Si vacancy close to the Si(001)/SiO2 interface in model no. 3, 2.1 Å into the Si from interface 1, at a site bonded to 4 Si | hybrid DFT (HSE06) (remark: one site in one model; the defect moves or rebonds away from this site; includes a wider rearrangement of the stack; its rebonding leaves an atom further out short of a bond; this method missed its lab check) | E_t − E_v (+1/0), Si: 0.46 eV | (+1/0) charge transition level below the CBM of Si: 0.66 eV | +1/0 CTL referenced to the VBM of amorphous SiO2: 3.88 eV | thermodynamic transition level (+1/0), energy below the conduction band minimum of amorphous SiO2: 3.59 eV | E_t − E_v (0/-1), Si: 0.73 eV | (0/-1) charge transition level below the CBM of Si: 0.39 eV
S at an O vacancy near the interface of a HfO2/SiO2 stack on Si(001), 0.1 Å into the amorphous SiO2 from interface 1, the upper (001) face of Si against SiO2 | DFT (r2SCAN) (remark: one site in one model; one charge is only metastable; the defect moves or rebonds away from this site; includes a wider rearrangement of the stack; the same calculation in HSE06 missed its lab check) | E_t − E_v (+2/0), Si: -1.30 eV | E_t − E_v (+1/0), Si: -2.63 eV
an N vacancy with added 2 H near the interface of Si3N4 on Si(001), 3.7 Å into the amorphous Si3N4 from interface 1 | HISS (remark: one site in one model; the passivant doesn't stay bonded at the defect; the defect moves or rebonds away from this site; the same calculation in HSE06 missed its lab check) | E_t − E_v (+1/-1), Si: 0.97 eV
K interstitial near the Si4O5N2–Si(001) interface, 0.3 Å into the Si from interface 2, bonded to 1 H + 2 N + 6 O at charge +1, bonded to 1 H + 2 N + 2 O + 2 Si at charge -1 | HISS (remark: one site in one model; one charge is only metastable; includes a wider rearrangement of the stack; the same calculation in HSE06 missed its lab check) | E_t − E_v (0/-1), Si: 1.45 eV
O vacancy near the interface in Hf0.5Zr0.5O2/SiO2/Si(001), 2.2 Å into the amorphous SiO2 from interface 4, the lower (001) face of Si against SiO2, at a site bonded to 2 Si | DFT (r2SCAN) (remark: one site in one model; one charge is only metastable; a nearby site is lower; a lower state of another sort isn't counted; the same calculation in HSE06 missed its lab check) | E_t − E_v (+2/+1), Si: -1.01 eV